According to HSE, tetragonal BaCo6As2 in P4/mmm, tetragonal has a magnetization M of 1.22 μB/atom.